- Si(111) with every top Si atom bearing a single F, etch step (*Si)3Si• + HBr(g) → (*Si)3SiBr + H(g) (the dangling bond taking Br from HBr), cell area 1.15 nm²: transition-state theory on rev-vdW-DF2//r2SCAN+rVV10 (remark: r2SCAN+rVV10 missed its lab check on barriers; semilocal DFT tends to lower or remove radicals' barriers) log10 of the rate per empty site in s⁻¹ for gas-phase reactant at 1 Torr crossing the barrier at 25 °C -1.0, log10 of the rate per empty site in s⁻¹ for gas-phase reactant at 1 Torr crossing the barrier at 250 °C 1.2, log10 of the rate per empty site in s⁻¹ for gas-phase reactant at 1 Torr crossing the barrier at 600 °C 2.6, log10(k/s⁻¹) from the adsorbed state at 25 °C 4.0, log10(k/s⁻¹) from the adsorbed state at 250 °C 8.0, log10(k/s⁻¹) from the adsorbed state at 600 °C 10.1
- (NH<sub>2</sub> + H)/AlN(10-10) at full coverage (one NH<sub>2</sub> atop each surface Al, one H atop each surface N), band of the antisymmetric Mo-O stretch of O bonded to Mo (mixed with the twist of NH2 bonded to Al and Mo; one mode per cell) at the reacting site after the step N-H* + MoO2Cl2 → N-MoO2Cl* + HCl, simulation cell of 0.9 nm²: DFT-PBEsol (remark: the product may have lower forms) average length of the stretching bonds 1.733 Å
- gas-phase dissociative ionization e⁻ + GeH2(OMe)2 → GeH2(OMe)⁺ + OCH3 + 2 e⁻: ωB97M-V//ωB97X-D3(BJ) (remark: not checked against measurements) thermochemical threshold at 0 K 11.07 eV
- attack of aqueous HF on GeH<sub>2</sub>(SiH<sub>3</sub>)–H (molecular model of SiGe) with Ge–H bond rupture, direct reaction in 1 M etchant without forming an adduct, 3 extra explicit solvent waters: ωB97M-V/C-PCM//B3LYP-D4 (remark: this method missed its lab check; the change with temperature is unreliable; ωB97M-V's barriers for Ge and SiGe are far above those from measured etch rates) log10 k (Eyring, per bond, k in s⁻¹, 80 °C, 1 M etchant) -11.4
- W, N<sub>i</sub> center, minimum-energy geometry along the jump path: RPBE (remark: the same calculation in PBEsol missed its lab check) lowest eigenvalue of the elastic dipole tensor (positive for lattice expansion) 7.8 eV, second-largest principal component of the elastic dipole tensor (positive if the defect expands the lattice) 7.8 eV, largest principal value of the elastic dipole tensor (positive for lattice expansion) 27.4 eV
- O vacancy at the 180° domain wall on (010) in polar orthorhombic (Pca2₁) HfO<sub>2</sub>, 3-coordinate O site, defect at (0.25, 0.75, 0.25) of the nonpolar prototype cell, charge state +2, one per 53 Å² of a wall that preserves the tetragonal pattern and polar-layer registry and moves with each O staying in its cation tetrahedron: LDA on r2SCAN+rVV10 geometries (remark: not checked against measurements) barrier to domain-wall motion in the defect-free reference, same wall area 0.191 eV
- β-Ga<sub>2</sub>O<sub>3</sub> (C2/m), C<sub>O</sub>-Ga<sub>i</sub>, charge +1, at a 3-fold site of O and a 4-fold site of Ga, C1 but nearly Cs symmetry, local vibrational mode: the only one: DFT (r2SCAN) (remark: its lab check passed, but had no case like this) harmonic isotope shift ν(¹³C) − ν(¹²C) for substitution of the defect C atom -32.0 cm-1
- TiSi(210) surface (Pnma), outer planes as cut: Si2/Ti2/Ti2/Si2 at depths of 0.0/0.1/0.6/0.8 Å, axes: 6.5 × 3.6 × 5.0 Å: optB88-vdW//rev-vdW-DF2 (remark: not checked against measurements) surface formation energy 1.6 J/m2